First-principles data

With HSE06, we obtain for a (100)-oriented zircon-type YbVO4 surface (3.5 Å slab) a largest spin moment on one atom of 0.980 μB.